PET-OMat-S (machine-learned potential) predicts that Pb3SnO6 in R-3 (at 6 GPa) has a volume of 14.3 Å³ per atom. rVV10 predicts that PbSn₅As₆ in Cm, No. 8 has a volume of 29.6 Å³ per atom. r2SCAN predicts that Cs2AgAuTiS4 in C222 (at 1 GPa) has a volume of 27.0 Å³ per atom. LDA gives ZnSiPAs in I2₁2₁2₁, No. 24 a volume of 19.5 Å³ per atom. PET-OMat-S (machine-learned potential) gives TlMgYCl6 in P312 a volume of 31.5 Å³ per atom. MACE-MPA-0 (machine-learned potential) gives K2HOCl in P21/m a volume of 22.0 Å³ per atom. HSE06 predicts that InB₃N₂Sb₂ in P-4m2, No. 115 has a volume of 14.1 Å³ per atom. r²SCAN+D3(BJ) gives RuRbKO₂Cl₄ in I-4m2, No. 119 a volume of 23.9 Å³ per atom.